DD-PBE0 on HSE06 geometries run on germanium, Nb(Ge) defect, at the measured lattice, charge -1, spin 1, about Td symmetry, nucleus: Ge with 4 Ge at 2.44 to 2.45 Å, 4.04 Å from the atom with the most spin, mean of 12 alike (remark: the isotropic part lacks core polarization) finished: isotropic ⁷³Ge hyperfine constant = -9.89 MHz, anisotropic ⁷³Ge hyperfine coupling constant b (A∥ = a + 2b) = -0.26 MHz
r2SCAN on HSE06 geometries run on tetragonal germanium(IV) oxide, N(O)-Si(Ge) complex, charge 0, spin 1/2, about C2v symmetry, nucleus: Ge with 5 O at 1.88 to 1.92 Å and 1 N at 1.93 Å, 1.93 Å from the atom with the most spin, mean of 2 alike (remark: the isotropic part lacks core polarization) finished: isotropic ⁷³Ge hyperfine constant = 19.8 MHz, anisotropic ⁷³Ge hyperfine coupling constant b (A∥ = a + 2b) = 0.58 MHz
HSE06 run on zinc-blende Si0.5Ge0.5, Ag(Si) defect, an ordered alloy, charge -2, spin 1/2, about C1 symmetry, nucleus: Ge with 3 Si at 2.36 to 2.40 Å and 1 Ag at 2.46 Å, 3.93 Å from the atom with the most spin (remark: the isotropic part lacks core polarization) finished: isotropic ⁷³Ge hyperfine constant = -33.3 MHz, anisotropic ⁷³Ge hyperfine coupling constant b (A∥ = a + 2b) = -4.77 MHz
DD-PBE0 on HSE06 geometries run on aluminium nitride, Ge(Al)-Ge(Al) complex, charge -1, spin 1/2, about Cs symmetry, nucleus: Ge with 3 N at 2.02 to 2.04 Å, part of the defect, 2.81 Å from the atom with the most spin (remark: this charge is never the stable one; the isotropic part lacks core polarization) finished: isotropic ⁷³Ge hyperfine constant = -97.8 MHz, anisotropic ⁷³Ge hyperfine coupling constant b (A∥ = a + 2b) = -4.43 MHz